DFT results

- ZrPtSSe3 in Pm, neutral S-on-Se antisite (site 3 of 3), 24-atom cell, from the pure elements: rVV10 formation energy E_f -0.47 eV
- Mn₂Cr₃AlSe₈ in R-3m, neutral Al antisite on the Cr site (Al_Cr), 28-site supercell, all Δμ = 0 relative to the elemental phases: SevenNet-0 (machine-learned potential) formation energy E_f -0.62 eV
- LaPd4Zn in Cmmm, neutral La interstitial, 36-atom cell, from the pure elements: PBEsol formation energy E_f 1.21 eV
- Ti3Nb2Al2C3 in R-3m, neutral Ti-on-Nb antisite, 40-atom cell, from the pure elements: PBEsol formation energy E_f -0.29 eV